We ran PBE on Cs2F6Pb (space group #225) (remark: doubtful) and found that its reciprocal of the direction-averaged inverse hole effective mass is 9.320 m₀.
When Ba2N2Zn (space group #139) (-3% biaxial strain in the (100) plane, other dimensions held) is calculated with r2SCAN (remark: doubtful), the reciprocal of the direction-averaged inverse hole effective mass is 0.893 m₀.
When a two-dimensional crystal of GeS3Se3Sn2 is calculated with r2SCAN, the reciprocal of the direction-averaged inverse hole effective mass is 0.538 m₀.
We ran SCAN on CdPbSSe (space group #156) (+1% uniaxial strain along [11-20]) and found that its reciprocal of the direction-averaged inverse hole effective mass is 0.511 m₀.
We ran LDA on CaO6SrTi2 (space group #38) (-2% biaxial strain in the (001) plane) and found that its reciprocal of the direction-averaged inverse hole effective mass is 1.191 m₀, its E(ε) − E(0) is 11.52 meV/atom and its mean in-plane stress (negative in compression) is -8.361 GPa.
When C6Si5Sn (space group #146) (-0.8% biaxial strain in the (0001) plane) is calculated with GFN1-xTB (tight binding), the reciprocal of the direction-averaged inverse hole effective mass is 1.030 m₀, the E(ε) − E(0) is 2.143 meV/atom and the mean in-plane stress (negative in compression) is -3.768 GPa.
When GeSiC2 (space group P-6m2) (-1% uniaxial strain along [0001]) is calculated with PBEsol+D3(BJ)-ATM, the reciprocal of the direction-averaged inverse hole effective mass is 0.495 m₀.
We ran PBE on AlBiSe3 (space group #161) and found that its reciprocal of the direction-averaged inverse hole effective mass is 0.465 m₀.
When Ba3Ti2SnO9 (space group Amm2) (+1.6% uniaxial strain along [001]) is calculated with PBE (remark: doubtful), the reciprocal of the direction-averaged inverse hole effective mass is 1.435 m₀.
When SnSiO4 (space group P-6m2) is calculated with PBEsol (remark: doubtful), the reciprocal of the direction-averaged inverse hole effective mass is 4.996 m₀.
We ran r2SCAN on InKP2S7 (space group #5) (+3% biaxial strain in the (010) plane) and found that its reciprocal of the direction-averaged inverse hole effective mass is 1.240 m₀, its E(ε) − E(0) is 5.527 meV/atom and its mean in-plane stress (negative in compression) is 0.908 GPa.
We ran optB88-vdW on Cd2MgO6Sn3 (space group #99) (at 3 GPa) and found that its reciprocal of the direction-averaged inverse hole effective mass is 0.753 m₀.
When O2SnZn (space group #99) is calculated with PBE+D3(BJ), the reciprocal of the direction-averaged inverse hole effective mass is 0.854 m₀.
We ran LDA on α-gallium(III) oxide (space group #167) (-3% biaxial strain in the (0001) plane) and found that its reciprocal of the direction-averaged inverse hole effective mass is 1.181 m₀.
We ran PBEsol on ScAlN2 (space group Pna21) (remark: doubtful) and found that its reciprocal of the direction-averaged inverse hole effective mass is 0.826 m₀.
We ran PBE+D3(BJ) on GeMg2O6Sn (space group #146) (+1% biaxial strain in the (11-20) plane) (remark: doubtful) and found that its reciprocal of the direction-averaged inverse hole effective mass is 2.048 m₀.